First-principles data

formula	space group	case	method	remark	result
FeNi4Cd3	P4/mmm, tetragonal	-	PBEsol	-	cell volume per atom 13.7 Å³/atom
ZnCl2	-	2D sheet, biaxial in-plane strain ε = +1.5%	r2SCAN	without LO-TO splitting	highest optical phonon frequency at Γ 269 cm⁻¹
Ti3MoAl2	P-3m1, trigonal	-	r2SCAN	-	heat of formation -0.43 eV per atom
K2HfPoO6	Fm-3m, cubic	-	PET-MAD-S 1.6 (machine-learned potential)	-	lowest optical phonon frequency at Γ (imaginary shown as negative) 106.8 cm⁻¹
ordered AgAl0.5Ga0.5Te2	Pc, monoclinic	-	GAM	-	electron effective mass 0.08 mₑ
CoNi2Pd3	R32, rhombohedral	-	PBEsol	-	unit cell dimension a 4.600 Å; c-axis lattice parameter 12.54 Å; ρ 10.74 g/cm^3; average distance from each atom to its closest neighbor 2.590 Å
YAlGaN3	Imm2, orthorhombic	-	r2SCAN	-	electron effective mass 0.22 mₑ
BaPrAlO4	I4mm, tetragonal	-	r2SCAN	doubtful: the cell isn't fully relaxed	directional harmonic mean hole mass ⟨1/mh*⟩⁻¹ 8.681 mₑ; largest local magnetic moment (spin contribution) 1.839 μ_B
C2I4O2Pt2	C2/c, monoclinic	(010) in-plane biaxial strain of +1.6%	HSE06+D3(BJ)	-	calculated band gap 2.54 eV
TaTiCo4Al2	P4/mmm, tetragonal	-	PBEsol+SOC	-	net spin moment 0.36 μB per atom
CsInBiH	P3m1, trigonal	-	r2SCAN	-	cell volume per atom 33.7 Å³/atom
InAu2Sb	P4/mmm, tetragonal	-	r2SCAN-L	-	heat of formation -0.11 eV per atom
HgSnBi	I4mm, tetragonal	-	PBEsol+D3	doubtful: it relaxed to a cell whose proportions differ from the given one's by over 8%	cell volume per atom 26.0 Å³/atom
ordered Cs0.5Rb0.5Br0.5I0.5	P4/mmm, tetragonal	-1% axial strain in the [100] direction	PBEsol	-	strain energy 0.169 meV/atom; uniaxial stress σ (positive in tension) -0.086 GPa
Nb2Co3Cu	R-3m	+2% biaxial strain in the (10-10) plane, other dimensions held	revTPSS	-	density of states N(E) averaged over approximately EF ± 0.2 eV 1.447 states/eV per atom
NbCr6Ge6	P6/mmm	-	r2SCAN	-	density of states N(E) averaged over approximately EF ± 0.4 eV 0.838 states/eV per atom
α-KrF2	-	-	HSE06+D3	-	electron effective mass 1.15 mₑ
LiSbSe2	R-3m, rhombohedral	lattice fixed to that of InSbSe2	HSE06	-	calculated band gap 1.13 eV
LaTlInYSe4	P2/m, monoclinic	lattice fixed to that of LaTlInBiSe4	PBEsol	-	directional harmonic mean hole mass ⟨1/mh*⟩⁻¹ 0.258 mₑ
C6H7BrO3	P1, triclinic	-	TPSSh	-	calculated Eg (direct) 5.847 eV
ordered PbHgS0.5Se1.5	Cm, monoclinic	-	GW (G₀W₀@r2SCAN)	-	calculated Eg (direct) 1.351 eV
MoRu3Co2	P-6m2, hexagonal	-	MACE-MPA-0 (machine-learned potential)	-	elastic modulus C44 98.24 GPa; polycrystalline Poisson's ratio ν (Hill average) 0.316; polycrystalline longitudinal sound velocity 6.222 km s⁻¹; speed of sound (shear waves, polycrystal) 3.228 km s⁻¹; Debye temperature ΘD from the average sound velocity 454.9 K
Ta3In2S6	R32, rhombohedral	-	PBEsol	-	cell volume per atom 20.6 Å³/atom
Zn7Se6Te	R3m, rhombohedral	-	r2SCAN	-	unit cell dimension a 4.053 Å; c-axis lattice parameter 69.47 Å; ρ 5.338 g/cm^3; average distance from each atom to its closest neighbor 2.462 Å
ordered Cs0.75Rb0.25O2	C2, monoclinic	-	PBEsol	-	heat of formation -0.85 eV per atom
BaSbAs	P21/m, monoclinic	-	PET-MAD-S 1.6 (machine-learned potential)	-	heat of formation -0.96 eV per atom
Cu5WSi4	P4/mmm, tetragonal	-	PET-OMat-S (machine-learned potential)	without LO-TO splitting	highest optical phonon frequency at Γ 323 cm⁻¹
La3Ag3Bi4	I-43d	-	HSE06	-	calculated Eg (direct) 0.987 eV
Ni3PtCu4	P2/m, monoclinic	-	optPBE-vdW	-	density of states N(E) averaged over approximately EF ± 0.2 eV 0.913 states/eV per atom; spin polarisation in the vicinity of the Fermi level -10.37 %; largest local magnetic moment (spin contribution) 0.115 μ_B
U3O8	Cmcm	-	PBEsol+U+SOC	-	net spin moment 0.12 μB per atom
ordered CGe0.5Si0.5	R3m, rhombohedral	at 8 GPa	GFN1-xTB (tight binding)	-	calculated band gap 0.00 eV
ordered Mg0.2Cd0.4Hg0.4Te	I-4m2, tetragonal	-1% axial strain in the [001] direction	PBEsol	-	calculated band gap 0.24 eV